* clean wz-ZnO(10-10) surface, C atom (in C5H7O2; bonded to O and 2 C; one of 2 alike) of reacted acetylacetone (enol) (split into C5H7O2 (on Zn) and H (on O)), surface concentration Γ = 0.75 nm⁻²: r2SCAN ΔSCF on r2SCAN+rVV10 geometries (remark: other products may be lower; less sure, as electrons probably drifted into a level that the hole pulls down) BE(C 1s) relative to E_vac of the surface prior to adsorption (single-line experimental calibration) 292.00 eV
* α-cristobalite SiO2(101) surface with 2.4 OSi(CH3)3 and 2.4 OH groups per nm², C atom (in a molecule with no bond to the surface; bonded to 3 H and C; one of 6 alike) of intact adsorbed W(NtBu)2(NMe2)2, surface concentration Γ = 0.61 nm⁻²: HSE06 ΔSCF on r2SCAN+rVV10 geometries (remark: its lab check passed, but had no case like this; one of several forms of this termination) BE(C 1s) relative to E_vac of the surface prior to adsorption (single-line experimental calibration) 289.26 eV